Compound & Symmetry & System & Theory & Remark & Result \\
\hline
Na2MnSnS4 & I-4, #82 & +1% biaxial strain in the (001) plane & PBEsol & doubtful: it relaxed to a cell whose proportions differ from the given one's by over 8% & highest zone-centre vibration of the computed cell 342.8 cm⁻¹; largest spin moment on one atom 4.042 μB; energy relative to the unstrained cell 0.272 meV/atom; mean in-plane stress, positive in tension 0.184 GPa \\
SrFeCoSi2 & I-4m2, #119 & +2.25% biaxial strain in the (001) plane, other dimensions held & rSCAN & - & theoretical band gap 0.00 eV \\
Mg2Pd3Sb & P-3m1, #164 & -2.4% biaxial strain in the (0001) plane & vdW-DF & - & volume 17.6 Å³/atom \\
CaHf2Ir2 & I4/mmm, #139 & - & LDA & - & formation energy -0.75 eV/atom \\
CdHg5S2Se4 & P1, #1 & -0.5% biaxial strain in the (001) plane & r²SCAN & - & longest distance from Se to its first shell of neighbours 2.677 Å; strain normal to the (001) plane 0.537 % \\
Y2Cu3Zn & R-3m, #166 & - & PBEsol & - & elastic constant C33 145.2 GPa; elastic constant C44 34.37 GPa; Drude plasma energy (mean over directions) 4.402 eV; Drude plasma energy (in the basal plane) 4.390 eV; Drude plasma energy (along c) 4.427 eV; resistivity times mean free path, ρλ (mean over directions) 11.51 10⁻¹⁶ Ω m² \\
YBS3 & C2/m, #12 & +1.5% biaxial strain in the (001) plane & r²SCAN & - & energy relative to the unstrained cell 3.535 meV/atom; mean in-plane stress, positive in tension 2.060 GPa \\
BaZnAl3 & I4mm, #107 & - & HISS & without LO-TO splitting & highest zone-center phonon 311 cm-1 \\
SrBi2O6 & P-31m, #162 & +4.5% biaxial strain in the (10-10) plane & vdW-DF-cx & without LO-TO splitting & highest zone-center phonon 521 cm-1 \\
Au3Ag2Sn & R32, #155 & on the lattice of Au3In2Sn & HSEsol+SOC & - & theoretical band gap 0.00 eV \\
Zn2GeSiN4 & Pm & on the lattice of Zn2SnSiN4 & HSE12 & - & theoretical band gap 1.96 eV \\
LaGaSe2 & P21, #4 & - & PBE0 & - & lowest optical phonon at the zone centre (negative if imaginary) 51.00 cm⁻¹ \\
V2CP2 & C2/m, #12 & - & BEEF-vdW & - & volume 11.6 Å³/atom \\
monoclinic Cu2GeS3 & Cc, #9 & - & r2SCAN+D3(BJ) & - & volume 18.0 Å³/atom \\
Pb2CdSnSe4 & P2/m, #10 & - & optPBE-vdW & - & formation energy -0.53 eV/atom \\
SrZnGa4 & P6/mmm, #191 & - & PBEsol & without LO-TO splitting & highest zone-center phonon 184 cm-1 \\